First-principles data

| crystal | symmetry | case | functional | remark | result |
|---|---|---|---|---|---|
| pentatungsten trisilicide (W5Si3) | I4/mcm | point defect W_Si, site symmetry 422, multiplicity 4 | PBEsol + dilute-defect thermodynamics | not checked against measurements | effective formation energy at 300 °C in the stoichiometric crystal 1.55 eV; effective defect formation energy E_f,eff from the local Arrhenius slope of concentration at 300 °C, off-stoichiometric with 0.2 at.% excess Si 3.06 eV; effective defect formation energy E_f,eff from the local Arrhenius slope of concentration at 300 °C, off-stoichiometric with 0.2 at.% excess W 0.97 eV |
| gas-phase electron-impact dissociative ionization e + SiHClBr → SiHCl⁺ + Br + 2e | - | - | r²SCAN-D4//ωB97X-D3(BJ) | not checked against measurements | thermodynamic threshold energy at 0 K 11.91 eV |
| freestanding (010)-oriented Hf0.5Zr0.5O2 thin film 6 cation layers thick, cut from the ferroelectric orthorhombic Pca2_1 phase | - | polar c axis, alternating Hf and Zr planes, 2×1 supercell, clean surfaces | r²SCAN+rVV10 | not checked against measurements | ECN of cation layer 1 from each surface, averaged over the two sides 5.1; ECN of cation layer 2 from each surface, averaged over the two sides 6.6; ECN of cation layer 3 from each surface, averaged over the two sides 6.7 |
| amorphous In-Zn oxide (In:Zn = 1:1) | - | O atom (of a hydroxyl; neighbours Zn at 2.13 Å (which has 4 O), In at 2.19 Å (6 O), In at 2.20 Å (6 O); H at 1.010 Å; 1.01 Å from the defect) at interstitial H (charge +1; as a hydroxyl; nearest metals Zn at 2.4 Å, Zn at 2.6 Å, In at 2.6 Å, In at 2.8 Å and In at 3.0 Å) | r2SCAN | such values missed their lab check; a learned potential made the glass; the sign means little, as η is near 1 | nuclear quadrupole coupling constant C_Q of ¹⁷O 3.97 MHz; electric-field-gradient (EFG) asymmetry η 0.82 |
| Mo | Im-3m | free-standing 0.79 nm diameter [110] nanowire, 14 atoms per repeat | r2SCAN | this method missed its lab check on elements' work functions; magnetic here, unlike the bulk, perhaps spuriously | workfunction ϕ 3.70 eV |
| model SiOCH: methylated a-SiO2, 2.8 Si-CH3 nm⁻², 1.4 OH nm⁻² | - | dimethylbis(methylcyclopentadienyl)hafnium adsorbed, lateral cell area: 1.45 nm² | transition-state theory on rev-vdW-DF2//r²SCAN+rVV10 | not checked against measurements; one patch of a glass that a learned potential made; the slab may have a lower form | activation energy of non-dissociative desorption at 250 °C (Arrhenius) 0.62 eV; 150 °C rate constant for desorption as the intact molecule, as log10(k/s⁻¹) 10.3; 250 °C rate constant for desorption as the intact molecule, as log10(k/s⁻¹) 11.7; 350 °C rate constant for desorption as the intact molecule, as log10(k/s⁻¹) 12.7 |
| monoclinic hafnium oxide | P21/c | point defect Bi_Hf, ground-state configuration in each charge state | HSE06 | not checked against measurements | thermodynamic transition level ε(+1/-1) relative to the valence band maximum at a hydrostatic volumetric strain of -1.5% 2.125 eV; thermodynamic transition level ε(+1/-1) relative to the valence band maximum at a hydrostatic volumetric strain of +1.5% 1.944 eV; (+1/-1) charge transition level above the VBM at -2% biaxial strain in the (001) plane 2.288 eV; (+1/-1) charge transition level above the VBM at +2% biaxial strain in the (001) plane 1.826 eV; defect level E(+1/-1) − Ev, uniaxially stressed along [100] to -1% strain 2.091 eV; defect level E(+1/-1) − Ev, uniaxially stressed along [100] to +1% strain 1.963 eV |
| isolated neutral Na–Tc atom pair | - | lowest electronic state found, head-on collision, vs. center-of-mass energy | scalar-relativistic r²SCAN | not checked against measurements | minimum internuclear distance at a collision energy of 1000 eV 0.4907 Å; minimum internuclear distance at a collision energy of 3000 eV 0.3219 Å |
| layered hexagonal (held flat) GaN with Ca on 16.7% of the cation sites and Ta on 8.33% of the cation sites | - | stress-free, one quasi-random Ga36Ca8Ta4N48 cell | r2SCAN | the same calculation in HSE06 missed its lab check | calculated energy gap (counting any defect levels) 1.58 eV |
| one Al atom on free-standing graphene with a divacancy whose 4 rim atoms are replaced by N and O in turn | - | where it lands | r²SCAN+rVV10 | this method missed its lab check | normal distance to the central plane of the 2D layer 0.65 Å |
| Hf(NH)I2(ads) → HfI2(ads) + NH(ads) on mixed-terminated (Hf/N) HfN(100) | - | - | RPBE//rev-vdW-DF2 | the program warned about an electronic state | activation energy from the adsorbed reactant 2.19 eV |
| SiCl2F on Si-terminated C54-TiSi2(111) | - | - | r²SCAN+rVV10//rev-vdW-DF2 | the same calculation in rev-vdW-DF2 missed its lab check | E_f (vs. HF(g), SiH4(g), HCl(g), H2(g)) -3.69 eV |
| NiHBr → NiH + Br (gas phase) | - | - | r²SCAN-D4//ωB97X-D3(BJ) | not checked against measurements | ΔE_diss(0 K) 3.18 eV |
| the gas-phase dissociative ionization e⁻ + Pd(acac) → Pd + acac⁺ (rearranged) + 2 e⁻ | - | acac: acetylacetonato | r²SCAN-D4//ωB97X-D3(BJ) | not checked against measurements | thermodynamic threshold energy at 0 K 11.45 eV |
| Si dangling bond (backed by two Si and one O) with added O near the interface of HfO2 on Si(001) | - | distance from interface 1 0.5 Å, within Si, upper (001) face adjoining HfO2 | HISS | one site in one model; shallow levels aren't counted; a lower structure may be missing; the passivant also bonds to other atoms | stable charge state throughout the Si band gap -1 e |
| the reaction Al(CH3CH(CH2)CH3)3Cl* → Al(CH3CH(CH2)CH3)2Cl* + CH3CH(CH2)CH3* on Al-terminated RuAl(100) | - | - | optB88-vdW//rev-vdW-DF2 | the same calculation in rev-vdW-DF2 missed its lab check; only an estimate, as no saddle converged | activation energy from the adsorbed reactant 0.79 eV |
| HfNi4P2 | P42/mnm | r2SCAN structure | LAK | - | Sharvin conductance per unit area through the (001) plane 0.666 ×10¹⁵ S/m²; Sharvin conductance per unit area through the (100) plane 0.600 ×10¹⁵ S/m²; Sharvin conductance per unit area through the (110) plane 0.622 ×10¹⁵ S/m²; Sharvin conductance per unit area through the (101) plane 0.652 ×10¹⁵ S/m²; Sharvin conductance per unit area through the (111) plane 0.640 ×10¹⁵ S/m² |
| post-reaction complex for the gas-phase ligand metathesis BCl3 + Al(C2H5)3 → BCl2CH2CH3 + Al(C2H5)2Cl | - | in the singlet electronic state | ωB97X-D3(BJ) | - | Al-Cl bond distance (bond that forms during the reaction) 2.30 Å; aluminum-chlorine bond order from Mayer analysis for the bond that the reaction forms 0.62 |
| amorphous multicomponent oxide with In, Ga and Zn cations in a mole ratio of 1:3:2 | - | In atom (bonded to 6 O; 3.53 Å from the defect) at interstitial H (charge +1; as a hydroxyl; nearest metals Ga at 2.5 Å, Ga at 2.6 Å, In at 2.9 Å, In at 3.3 Å and Zn at 3.5 Å) | LAK on r²SCAN geometries | such values missed their lab check, which had only other elements; a learned potential made the glass | ¹¹⁵In nuclear quadrupole coupling constant (C_Q) 229 MHz |
| gas-phase electron-impact dissociative ionization FeCl(CO) + e⁻ → CO⁺ + FeCl + 2e⁻ | - | - | B2GP-PLYP-D3(BJ)//ωB97X-D3(BJ) | not checked against measurements; spin-contaminated; a ground state's spin is unsure | thermodynamic threshold energy at 0 K 15.34 eV |
| alpha-Al2O3 | R-3c | N on O's site next to N on O's site, charge +2, spin 1, about C1 symmetry, nucleus: N with 1 N at 1.28 Å and 3 Al at 2.01 to 2.12 Å, part of the defect, 1.28 Å from the atom with the most spin | PBEsol on HSE06 geometries | - | ¹⁴N isotropic hyperfine coupling constant 4.31 MHz; axial part b of the ¹⁴N hyperfine interaction (A∥ = a_iso + 2b) -9.97 MHz; CQ(¹⁴N) -1.30 MHz; site spin magnetisation (Voronoi-cell integration) 0.742 electrons |
| aqueous-phase [Ti(C4H5O4)(OH)3(H2O)] | - | distorted octahedral, singlet, ligand bound by 2 carboxyl O, protonated at carboxyl O; ligand, in any protonation state: succinate | ωB97M-V/SMD//B3LYP-D4 with no outer waters | - | smallest Wiberg index between titanium and a coordinated carboxyl oxygen 0.29; Ti–O(ligand carboxyl) Wiberg bond order (max.) 0.37; lowest Ti–OH Wiberg bond index 0.96; highest Wiberg bond index (WBI) between Ti and a hydroxide ligand 1.00; Wiberg bond index for Ti–O(aqua) 0.25 |
| phosphosilicate glass with one P to eight Si (modelled as Si32P4O74) | - | reaction P-O + H2O → P-OH + H-O of one molecule with one P-O bond, lowest found in a search over such bonds | r²SCAN+rVV10 | barely checked against measurements; the glass is a bond-switching model; probably about 0.2 eV too low, to judge by coupled cluster on molecules; a higher saddle may lie on the way; the H passes by way of another atom | TS energy (relative to the isolated molecule and bare glass) 0.69 eV |
| molybdenum disilicide (MoSi2) | I4/mmm | off-center P on the Mo site | r²SCAN + defect scattering theory | not checked against measurements; only the initial slope, as a whole at.% may add far less | average residual resistivity per at.% over crystal directions, dilute limit 172 μΩ cm per at.%; specific residual resistivity along the a axis (dilute limit) 195 μΩ cm per at.%; c-axis residual resistivity per atomic percent in the dilute limit 125 μΩ cm per at.% |
| splitting of chemisorbed SiBrCl into adsorbed SiCl and a bromine adatom on Si-terminated Mo3Si(110) | - | - | optB88-vdW//rev-vdW-DF2 | not checked against measurements | reaction energy with each species adsorbed separately -0.03 eV |
| silicon (111) surface, fully chlorine-terminated with one Cl per top Si atom, after adsorbing 3.5 Cl per nm² | - | removal of one surface atom as SiCl3(g), lateral cell area of 1.15 nm² | RPBE//r²SCAN+rVV10 | not checked against measurements; a rebuilt layer, which a real surface needn't reach; an upper bound | E_removal (easiest site found, any ligands from the surface) 1.26 eV |
| the reaction HCOOH* → CHOH* + O* on Ru(10-15) | - | - | RPBE//rev-vdW-DF2 | - | activation energy from the adsorbed reactant 0.87 eV; ETS relative to the gas-phase reactant 0.35 eV |
| w-AlN:Y with Y at 8.33% of cation sites | - | σ = 0, Al44Y4N48 SQS (one configuration), homogeneous P reversal, wurtzite → h-BN-like → inverted wurtzite | PBEsol | not checked against measurements | polarization switching barrier 178.6 meV per formula unit; energy of the switched state relative to the initial state, with the dopant sites unchanged 0.4 meV per formula unit |
| In2O3 (amorphous) | - | In atom (bonded to 5 O; 3.04 Å from the defect) at interstitial H (charge -1; as a hydroxyl; nearest metals In at 2.7 Å, In at 2.8 Å, In at 2.9 Å, In at 3.0 Å and In at 3.1 Å) | r2SCAN | such values missed their lab check, which had only other elements; a learned potential made the glass; it may ionize in a larger cell; metals trap two of the electrons, and in HSE06 such forms are almost never as stable as charge +1; the sign means little, as η is near 1 | ¹¹⁵In nuclear quadrupole coupling constant (C_Q) -140 MHz; electric-field-gradient (EFG) asymmetry η 0.90 |
| CH adlayer on the Al/Sc-terminated Al3Sc(111) surface | - | simulation cell of 1.16 nm² in the surface plane | RPBE//rev-vdW-DF2 | not checked against measurements; the surface itself rearranges; may be far too high, as forms that rebuild the surface were set aside | mean formation energy per adsorbate at 8.6 per nm², against CH4(g) and H2(g) 1.65 eV; mean formation energy per adsorbate at 9.5 per nm², against CH4(g) and H2(g) 1.68 eV |
| bcc magnesium | - | (111) single crystal, in-plane transport perpendicular to [10-1], fully diffuse surface scattering (p = 0) | r²SCAN + a Boltzmann size-effect model | the phonons aren't converged; the lattice has imaginary phonons at 295 K in one or more functionals | 295 K resistivity of a 5 nm-thick film 14.2 micro-ohm cm; 295 K resistivity of a 10 nm-thick film 10.4 micro-ohm cm; 295 K resistivity of a 20 nm-thick film 8.22 micro-ohm cm |
| initially bare Rh(100), after adsorbing 10.5 O per nm² | - | removal of one surface atom as Rh(g), 1.15 nm² cell | rev-vdW-DF2//r²SCAN+rVV10 | not checked against measurements; a rebuilt layer, which a real surface needn't reach; an upper bound; r2SCAN+rVV10's magnetism here may be an artefact | E_removal (easiest site found, any ligands from the surface) 7.47 eV |